Calculated properties

Ca₂ZrSnN₄ [P2/m] by r2SCAN -> lowest Γ-point phonon frequency excluding acoustic modes (imaginary reported as negative) 87.82 1/cm
Sr₂CuZnO₄ [P4/mmm] by r2SCAN -> lowest Γ-point phonon frequency excluding acoustic modes (imaginary reported as negative) 62.80 1/cm
Ta₂Pd [P4/nmm], shear strain of +1.5% between the [001] and [100] directions by EAM (force field) -> lowest Γ-point phonon frequency excluding acoustic modes (imaginary reported as negative) 71.78 1/cm
La₂Sc₂InN₅ [R3m] by PBEsol -> lowest Γ-point phonon frequency excluding acoustic modes (imaginary reported as negative) -97.10 1/cm
H₃SBr [R3m], uniaxial [11̄00] strain of -1.5% by BEEF-vdW (remark: doubtful: it relaxed to a cell whose proportions differ from the given one's by over 8%) -> lowest Γ-point phonon frequency excluding acoustic modes (imaginary reported as negative) 96.24 1/cm
TiIr [Cmmm], +1.5% biaxial strain in the (001) plane by HSE06 -> lowest Γ-point phonon frequency excluding acoustic modes (imaginary reported as negative) 104.5 1/cm
Zn₃Ga₃Si₂TaO₁₄ [P321] by SevenNet-0 (machine-learned potential) -> lowest Γ-point phonon frequency excluding acoustic modes (imaginary reported as negative) -116.0 1/cm
Sr₃Ga₃Ge₂SbO₁₄ [P321] by HSE06 -> lowest Γ-point phonon frequency excluding acoustic modes (imaginary reported as negative) 45.82 1/cm
MgHgSn₂As₃P [P1], (001)-plane biaxial strain: +2.25% by PBEsol -> lowest Γ-point phonon frequency excluding acoustic modes (imaginary reported as negative) 37.86 1/cm
BaPt₃Cu₂ [P6/mmm] by MACE-MPA-0 (machine-learned potential) -> lowest Γ-point phonon frequency excluding acoustic modes (imaginary reported as negative) 74.57 1/cm
Ge₅Si₃ [R3m], uniaxial [112̄0] strain of +2.4% by PBEsol -> lowest Γ-point phonon frequency excluding acoustic modes (imaginary reported as negative) 55.91 1/cm
cinnabar-type HgSe [P3221], +1.5% biaxial strain in the (11-20) plane by r²SCAN+D3(BJ) -> lowest Γ-point phonon frequency excluding acoustic modes (imaginary reported as negative) 29.12 1/cm
Y₂ZnGeO₆ [R3] by HSE06 -> lowest Γ-point phonon frequency excluding acoustic modes (imaginary reported as negative) 149.7 1/cm
RbNa₂BN₂ [I4/mmm] by LDA -> lowest Γ-point phonon frequency excluding acoustic modes (imaginary reported as negative) 86.35 1/cm
Al₅PAs₂Sb₂ [R3m] by PBEsol -> lowest Γ-point phonon frequency excluding acoustic modes (imaginary reported as negative) 39.63 1/cm, mean phonon thermal conductivity κph at a temperature of 300 K 24.69 W/(m K), κ_lat ⊥ c at 300 K 28.75 W/(m K), κl,avg (300 K, no isotope scattering) 24.96 W/(m K)
CuGa₃As₂Se₂ [P4̄m2], under 4.5 GPa pressure by PBEsol (remark: doubtful: differences from other cells or methods may come from unequal k-meshes, smearings or other settings) -> lowest Γ-point phonon frequency excluding acoustic modes (imaginary reported as negative) 44.40 1/cm